Computed values

Ru2Co4Cu (P3m1); r2SCAN; energy of formation 0.14 eV per atom
In4GeS3 (I4/mmm), (100) facet, 11.2 Å slab; PBEsol; surface energy 0.35 J/m²
Cs3KH4S2Se2 (P1); r2SCAN+D3(BJ); mean electron mass 0.40 electron masses
NbV2 (P63/mmc), (10-10) surface, 13.1 Å film; r2SCAN; mean distance to the nearest neighbour 2.595 Å; distance between the film's outermost nuclei 11.72 Å; shortest distance between two atoms 2.323 Å
TaRhNiZn (I-4m2), point defect Ti_Ta, 1 out of 8; r2SCAN (remark: doubtful: the average over energy may be far from the value at the Fermi level itself, and can even change the other way); density of states within about 0.4 eV of the Fermi level 0.377 states/eV per atom
TaCuAl2 (P4/mmm), neutral Cu-on-Al antisite, 32-atom cell, from the pure elements; HSE06 (remark: doubtful: it includes the strain energy of another functional's geometry); defect formation energy 0.67 eV
InSbGeTe4 (R3m), neutral point defect Sb_Te (next to 3 Ge and 3 Sb), 28-atom supercell, referenced to the pure elements; HSE06 (remark: doubtful: it includes the strain energy of another functional's geometry); defect formation energy 0.90 eV
Mg4La2PtPd (Amm2), (010) facet, 8.5 Å slab; r2SCAN; surface energy 1.02 J/m²
CsRb3K2As2 (P3m1), point defect Sr_Cs, 1 out of 4; PET-OMat-S (machine-learned potential); substitution energy -0.45 eV
VMo3Ge8 (Immm); PET-OMAD-S (machine-learned potential); energy of formation -0.24 eV per atom
MgTi3O6 (R-3); SevenNet-l3i5 (machine-learned potential); shear modulus (Hill average) 56.78 GPa; Young's modulus (Hill average) 147.9 GPa; elastic constant C11 266.1 GPa; elastic constant C12 115.8 GPa; elastic constant C13 68.33 GPa; elastic constant C33 151.3 GPa
Sr2Mg4Sn3Bi (P-4m2), neutral Mg vacancy (site 2 of 3), 30-atom cell, from the pure elements; r2SCAN; defect formation energy 1.72 eV